Calculated properties

Task: estimate the r2SCAN meta-GGA result for orthorhombic GeO (Cmce).
Answer: m_h* (harmonic average over directions) 0.971 mₑ

Task: estimate the DFT (PBE) result for NbMo2 (Fmmm) (remark: without LO-TO splitting).
Answer: top zone-centre optical mode 230 cm^-1

Q: What does DFT (PBEsol) give for trigonal CV2 (P-3m1) ((0001) plane strained biaxially by +2.25%, remaining dimensions unchanged)?
A: The lowest zone-center optical phonon frequency (negative if imaginary) is 214.0 cm^-1.

Q: What does PET-OMat-S (machine-learned potential) give for cubic RuNi2Cd (Fm-3m)?
A: The formation energy per atom is 0.31 eV per atom.

Q: What does MACE-MPA-0 (machine-learned potential) give for rhombohedral InGa2AlS6 (R3)?
A: The mean atomic volume is 19.5 Å³ per atom.

Task: estimate the MS2 result for Cs2Ba2Cl3Br3 (Pmm2) (on the lattice of Cs2Pb2Cl3Br3).
Answer: conduction-band effective mass 0.45 mₑ

Task: estimate the MACE-MPA-0 (machine-learned potential) result for trigonal BaNa2S2 (P-3m1) (remark: without LO-TO splitting).
Answer: top zone-centre optical mode 211 cm^-1

Task: estimate the GFN1-xTB (tight binding) result for SiGe (P63mc) (on the lattice of SiSn).
Answer: isotropic shear modulus μ (Hill approximation) 26.44 GPa, Hill-averaged Young's modulus 69.44 GPa, elastic modulus C11 98.48 GPa, elastic modulus C12 42.55 GPa, elastic modulus C13 43.66 GPa and elastic modulus C33 100.8 GPa

Task: estimate the PBE+U result for Cr4PbO8 (R-3m).
Answer: formation energy per atom -2.03 eV per atom

Q: What does PET-OMat-S (machine-learned potential) give for monoclinic TiWO5 (Pm) (-2% (001) biaxial strain)?
A: The mean atomic volume is 12.1 Å³ per atom.

Task: estimate the r2SCAN meta-GGA result for trigonal Sn4Pb9Si3 (P3m1).
Answer: ρ_calc 7.076 g/cm^3, mean nearest-neighbor separation 2.810 angstrom, a-axis length 4.606 angstrom, cell length c 30.96 angstrom and average distance from the Pb site to its 4 nearest neighbors 2.879 angstrom

Task: estimate the PBE+D3 result for monoclinic HgPBr (Cm).
Answer: theoretical VBM–CBM gap 0.00 eV